When a Ti substitutional on Tl (TiTl) in Tl3AsSe3 (R3m) (1 out of 12) is calculated with DFT-LDA (remark: doubtful: the moment doesn't fit the electron count, so bands are partly filled on this k-mesh), the total magnetic moment per cell is 0.753 Bohr magnetons and the largest local spin magnetic moment μ_spin is 0.336 Bohr magnetons.

We ran DFT (PBEsol) on a Cl substitutional on O (ClO) (2-fold site) in TiO2 (titanium oxide) (Pnma) (1 out of 16) (remark: doubtful) and found that its total magnetic moment per cell is 0.181 Bohr magnetons and its largest local spin magnetic moment μ_spin is 0.045 Bohr magnetons.

We ran r2SCAN meta-GGA on Co substituting for Ru (next to 6 Ge, 6 Ru and 1 Si) in Ru4Ge3Si (R3) (1 in 16) (remark: doubtful: the moment doesn't fit the electron count, so bands are partly filled on this k-mesh) and found that its total magnetic moment per cell is 1.527 Bohr magnetons and its largest local spin magnetic moment μ_spin is 1.344 Bohr magnetons.

When O substituting for N in CrN (I4/mmm) (1 in 16) is calculated with DFT (PBE), the total magnetic moment per cell is 0.003 Bohr magnetons and the largest local spin magnetic moment μ_spin is 2.084 Bohr magnetons.

We ran r2SCAN meta-GGA on a neutral Sr-site vacancy (VSr) (next to 6 Te) in Sr3SeTe2 (P-6m2) (24-atom supercell) (remark: doubtful: the moment doesn't fit the electron count, so bands are partly filled on this k-mesh) and found that its total magnetic moment per cell is 1.778 Bohr magnetons and its largest local spin magnetic moment μ_spin is 0.147 Bohr magnetons.

When a neutral Ga-site vacancy (VGa) (site 1 of 3) in ordered Ga0.5Al0.5N (Cm) (24-atom supercell) is calculated with DFT (PBEsol) (remark: doubtful: the moment doesn't fit the electron count, so bands are partly filled on this k-mesh), the total magnetic moment per cell is 1.341 Bohr magnetons and the largest local spin magnetic moment μ_spin is 0.439 Bohr magnetons.

We ran DFT (PBEsol) on a Cl substitutional on O (ClO) (next to 1 Mg and 3 Zn) in Mg2CdZnO4 (magnesium cadmium zinc oxide) (P3m1) (Cl doping level: 25%) (remark: doubtful) and found that its total magnetic moment per cell is 0.281 Bohr magnetons and its largest local spin magnetic moment μ_spin is 0.069 Bohr magnetons.

We ran DFT (PBE) on a neutral La-site vacancy (VLa) (site 1 of 3) in La3YO6 (lanthanum yttrium oxide) (P3m1) (30-atom supercell) and found that its total magnetic moment per cell is 2.999 Bohr magnetons and its largest local spin magnetic moment μ_spin is 0.263 Bohr magnetons.

When neutral Li in an interstitial position (Li_i) in ordered Hf0.5Zr0.5O2 (I41/a) (24-atom supercell) is calculated with DFT (PBEsol), the total magnetic moment per cell is 1 Bohr magnetons and the largest local spin magnetic moment μ_spin is 0.156 Bohr magnetons.

When a Sb substitutional on Si (SbSi) in olivine-type Mn2SiS4 (Pnma) (1 out of 4) is calculated with DFT (PBEsol) (remark: not the ground state; doubtful: the moment doesn't fit the electron count, so bands are partly filled on this k-mesh), the total magnetic moment per cell is 38.54 Bohr magnetons and the largest local spin magnetic moment μ_spin is 4.302 Bohr magnetons.

We ran DFT (PBEsol) on a neutral Zn-on-Ge antisite in Zn2SnGeO6 (R3) (40-atom cell) and found that its total magnetic moment per cell is 1.988 Bohr magnetons and its largest local spin magnetic moment μ_spin is 0.145 Bohr magnetons.

We ran LAK on a neutral Mo antisite on the Ge site (MoGe) (next to 5 Ge, 2 Mo and 3 W) in WMo2Ge6 (tungsten molybdenum germanide) (C222) (36-atom supercell) (remark: doubtful: the moment doesn't fit the electron count, so bands are partly filled on this k-mesh) and found that its total magnetic moment per cell is 1.611 Bohr magnetons and its largest local spin magnetic moment μ_spin is 1.103 Bohr magnetons.

When a N substitutional on O (NO) (site 2 of 9) in La5LuO9 (lanthanum lutetium oxide) (Cm) (N doping level: 11.1%) is calculated with DFT-LDA, the total magnetic moment per cell is 1 Bohr magnetons and the largest local spin magnetic moment μ_spin is 0.259 Bohr magnetons.

When a Bi substitutional on Te (BiTe) (site 2 of 3) in Cd5HgS3Te3 (P3m1) (Bi doping level: 11.1%) is calculated with DFT (PBE) (remark: doubtful: the moment doesn't fit the electron count, so bands are partly filled on this k-mesh), the total magnetic moment per cell is 0.696 Bohr magnetons and the largest local spin magnetic moment μ_spin is 0.170 Bohr magnetons.

We ran DFT (PBEsol) on Zn substituting for Sb in SbFeO3 (R3c) (1 in 6) (remark: doubtful) and found that its total magnetic moment per cell is 0.123 Bohr magnetons and its largest local spin magnetic moment μ_spin is 3.682 Bohr magnetons.

We ran LAK on a N substitutional on O (NO) (site 3 of 6) in ordered Al1.5Ga0.5O3 (Cm) (1 out of 24) and found that its total magnetic moment per cell is 1 Bohr magnetons and its largest local spin magnetic moment μ_spin is 0.523 Bohr magnetons.

We ran DFT (PBE) on a Sn substitutional on Al (SnAl) (site 1 of 2) in ScInAl2O6 (scandium indium aluminum oxide) (R3) (1 out of 8) (remark: doubtful) and found that its total magnetic moment per cell is 0.350 Bohr magnetons and its largest local spin magnetic moment μ_spin is 0.024 Bohr magnetons.

We ran DFT (PBE) on a neutral Mn antisite on the Li site (MnLi) in Li2MgMn3O8 (lithium magnesium manganese oxide) (R-3m) (28-atom supercell) and found that its total magnetic moment per cell is 22 Bohr magnetons.

When a neutral Si-site vacancy (VSi) in Mg2GeSiN4 (I-4) (40-atom supercell) is calculated with DFT (PBEsol), the total magnetic moment per cell is 4.001 Bohr magnetons and the largest local spin magnetic moment μ_spin is 0.532 Bohr magnetons.

When a S substitutional on Br (SBr) in RbSn2AsBr2 (P-6m2) (1 out of 8) is calculated with DFT (PBE) (remark: doubtful), the total magnetic moment per cell is 0.332 Bohr magnetons and the largest local spin magnetic moment μ_spin is 0.021 Bohr magnetons.

When a Mg substitutional on In (MgIn) in a sheet of InGaSSe (1 out of 9) is calculated with HSE06@PBE (remark: doubtful), the total magnetic moment per cell is 1 Bohr magnetons.

We ran DFT-LDA on a neutral Sc-site vacancy (VSc) (site 2 of 2) in Sc2PbSnO6 (scandium lead tin oxide) (R3) (30-atom supercell) and found that its total magnetic moment per cell is 0.985 Bohr magnetons and its largest local spin magnetic moment μ_spin is 0.318 Bohr magnetons.

When a neutral Ga antisite on the S site (GaS) in 2H-GaS ((0001)-oriented, in-plane biaxial strain of +0.8%, supercell size 32 atoms) is calculated with PBE+D3(BJ) (remark: doubtful: the moment doesn't fit the electron count, so bands are partly filled on this k-mesh), the total magnetic moment per cell is 0.556 Bohr magnetons and the largest local spin magnetic moment μ_spin is 0.082 Bohr magnetons.

We ran r2SCAN meta-GGA on a neutral Ca-site vacancy (VCa) in CaCl2 (calcium chloride) (Fm-3m) (24-atom supercell) (remark: doubtful: the moment doesn't fit the electron count, so bands are partly filled on this k-mesh) and found that its total magnetic moment per cell is 1.335 Bohr magnetons and its largest local spin magnetic moment μ_spin is 0.093 Bohr magnetons.